1. NiRhAsO6 (P-31c): r2SCAN+U mean Bader atomic volume of nickel 9.0 Å^3, mean Bader atomic volume of rhodium 10.2 Å^3, mean Bader atomic volume of arsenic 5.9 Å^3, mean Bader atomic volume of oxygen 11.0 Å^3